atomic H on mixed-terminated (Co/Si) CoSi(100) precovered with 6.8 CH$_3$ species per nm², 1.17 nm² cell by rev-vdW-DF2 -> net Bader charge on the adsorbate -0.26 e, work function change on adsorption 0.00 eV, highest harmonic wavenumber of the adsorbate 1379 cm-1
surface-bound CH$_3$N(CH$_3$)CHCH$_2$ on aluminum-terminated NiAl(100) by detailed balance with unit sticking on RPBE//rev-vdW-DF2 (remark: the same calculation in rev-vdW-DF2 missed its lab check on binding energies) -> log10 of the desorption rate constant in s⁻¹ (200 °C) 6.6, log10 of the desorption rate constant in s⁻¹ (300 °C) 8.8, log10 of the desorption rate constant in s⁻¹ (400 °C) 10.3
diffusion of the interstitial H along the Σ5 (001) twist grain boundary in diamond-cubic Si, charge +1 by HSE06 hybrid DFT (remark: not checked against measurements; no finite-size charge correction) -> migration barrier (along [310]) 1.35 eV, migration barrier (along [-130]) 1.00 eV, migration barrier in the easiest direction minus the bulk's 0.50 eV
corundum (Al$_2$O$_3$), aluminum-site germanium, net spin 1 μB at charge 0 and 0 μB at charge -1 by HISS (remark: one charge is never the lowest (negative U); such values missed their lab check) -> vertical emission energy if radiative (electron capture at charge 0) 1.58 eV, vertical photoionization energy (electron release from charge -1) 5.34 eV, vertical emission energy if radiative (hole capture at charge -1) 4.11 eV, vertical photoionization energy (hole release from charge 0) 7.87 eV